Calculated properties

compound  symmetry  case  measured  theory  remark  result
tetragonal ZrTe  P4/nmm  -  -  r2SCAN+rVV10  -  volumetric mass density 7.19 g/cm3; cohesive energy of the solid 5.26 eV per atom; total density of states (TDOS) at E_F 0.375 per eV per atom
monoclinic Pb2Si2PoO8  C2/m  -  -  r2SCAN+rVV10  -  formation enthalpy -2.06 eV per atom
NaCrO2  I41/amd  -  -  r2SCAN+U+rVV10, averaged at 300 K  -  average hole effective mass 3.71 m₀
orthorhombic Na2VO2N  Pna21  -  -  r2SCAN+rVV10  -  net spin moment 0.00 μB per atom
perovskite CaPdH3  Pm-3m  -  -  anisotropic Eliashberg theory in PBEsol  -  T_c (aniso. Eliashberg) 0.0 K
tetragonal LiMgHg5  P4/mmm  -  -  DFT (PBEsol)  -  formation enthalpy -0.19 eV per atom
cubic SrSn3  Pm-3m  -  -  r2SCAN meta-GGA  -  net spin moment 0.00 μB per atom
tetragonal LaNiSb2  P4/nmm  -  -  r2SCAN meta-GGA  -  volume per atom 24.6 A^3/atom
rhombohedral Zr2Al4C5  R-3m  -  -  r2SCAN+rVV10, from the optical spectrum  -  ħω_p (Drude) 2.38 eV
hexagonal YCuSi  P63/mmc  wavelength: 633, thickness: 10  -  PBEsol, for the best-conducting or the mean polarisation  above a zero of ε1 at 0.55 eV that is too damped to count  ħω_p of the lowest plasmon (most conductive polarisation or polarisation average) 14.59 eV
monoclinic CaPO3F  C2/m  -  -  r2SCAN meta-GGA  -  volumetric mass density 2.91 g/cm3; cohesive energy of the solid 5.54 eV per atom
orthorhombic CoPS  Pmn21  temperature: 300  -  r2SCAN meta-GGA  -  LTC in the direction of easiest heat flow at 300 K from the phonon Boltzmann equation at the r2SCAN level 84.08 W m⁻¹ K⁻¹; κ_lat along the lowest-conductivity axis (T = 300 K, BTE, r²SCAN) 54.59 W m⁻¹ K⁻¹; lattice thermal conductivity anisotropy ratio κ_max/κ_min at 300 K (BTE, r2SCAN) 1.54; isotope-pure κ_ph at T = 300 K, averaged over directions (BTE, r2SCAN) 69.74 W m⁻¹ K⁻¹; mean relative spectral width of the phonon modes at 300 K from Boltzmann transport theory at the r²SCAN level 0.1 %; wave-like tunneling fraction of the lattice thermal conductivity at 300 K from the Boltzmann transport equation with r2SCAN 0.0 %
monoclinic CdBe(SCN)4  C2  -  -  DD-r2SCANH with spin-orbit coupling  -  calculated band gap E_g 7.28 eV
Hf2TiN  Amm2  -  -  r2SCAN meta-GGA  -  volume per atom 16.1 A^3/atom
hexagonal Li2NiGe3  P63/mmc  -  -  r2SCAN meta-GGA  -  volume per atom 15.3 A^3/atom
Sr6PdCd2  P-62m  -  -  DFT (PBEsol)  -  volume per atom 36.1 A^3/atom
cubic InBr  Pm-3m  -  -  r2SCAN+rVV10  -  electron density-of-states effective mass 0.39 m₀; smallest principal value of the conduction-band effective mass tensor 0.18 m₀; maximum directional electron effective mass 0.18 m₀; vertical energy gap from the conduction band edge to the next band up 3.92 eV; density of states effective mass of holes m_dh 0.62 m₀; effective hole mass m_h* along the direction of smallest mass 0.27 m₀
O3-LiCoO2  -  -  -  DD-r2SCANH  -  offset of the lowest direct gap above the band gap computed with DD-r²SCANH 0.08 eV
monoclinic CeCl2F6  Cm  -  -  r2SCAN+rVV10  -  volume per atom 15.9 A^3/atom
cubic GeNH  P-43m  -  -  r2SCAN+D4  -  volumetric mass density 3.40 g/cm3; energy above the lowest-energy combination of other phases 216 meV/atom
tetragonal KPt2Al2  I4/mmm  -  -  r2SCAN+rVV10, from the optical spectrum  -  ħω_p (Drude) 5.56 eV
orthorhombic NaLiMoO4  Imma  -  -  r2SCAN meta-GGA  -  high-frequency relative permittivity 3.01; min. optical phonon freq. 100 1/cm; top of the phonon spectrum at Γ with the LO–TO correction applied 927 1/cm; frequency of Li vibrating in phase with its periodic images 258 1/cm
trigonal Si2IBr  P3m1  -  -  r2SCAN+rVV10  -  largest principal effective mass of holes 2.38 m₀; energy separation between the highest and second-highest valence bands at the VBM k-point 0.00 eV; minimum CB to CB+1 separation ΔE_min around the CBM 1.07 eV; smallest energy separation to the next band among states near the valence band maximum 0.00 eV; average in-plane hole effective mass 0.81 m₀
monoclinic NbOCl2  C2  -  formation enthalpy = -185.1 kcal/mol (298 K)  rev-vdW-DF2  -  formation enthalpy -1.99 eV per atom
Y2GeSi2  Immm  -  -  anisotropic Eliashberg theory in r2SCAN  -  anisotropic Eliashberg T_c (r2SCAN) 0.1 K
tetragonal Mg3Hg  I4/mmm  -  -  r2SCAN, from the optical spectrum  -  ħω_p (Drude) 8.02 eV
tetragonal BaPtSi3  I4mm  -  -  r2SCAN meta-GGA  -  volume per atom 19.7 A^3/atom
MgS2  Pnma  -  -  r2SCAN meta-GGA  -  calculated band gap E_g 1.86 eV
antifluorite K2O  -  gap: G0W0  -  the Bethe-Salpeter equation (on r2SCAN's bands)  -  BSE-calculated electron–hole binding energy of the lowest-lying spin-singlet exciton 0.761 eV; energy separation from S_1 to the first bright excitonic state 0.000 meV; energy of the first non-dark singlet exciton relative to the lowest singlet 0.000 meV; total oscillator strength of the lowest bright exciton 2.91 per nm³; lowest bright exciton oscillator strength for optimally polarised light 2.9 per nm³
trigonal Sr2PdC3  P-3m1  -  -  r2SCAN meta-GGA  -  calculated band gap E_g 0.00 eV
Pd4S  P-421c  -  -  r2SCAN+rVV10  -  transport spin polarisation P_t (negative for minority spin) 0.0 %; √⟨v_F²⟩ 2.89 10⁵ m/s; smallest principal plasma frequency 2.12 eV; ρλ 21.5 10⁻¹⁶ Ω m²; ρλ figure of merit along the optimum axis 18.3 10⁻¹⁶ Ω m²; product of bulk resistivity and mean free path along the least favourable axis 33.3 10⁻¹⁶ Ω m²
orthorhombic LaSeCl  Pnma  -  -  r2SCAN+rVV10  -  net spin moment 0.00 μB per atom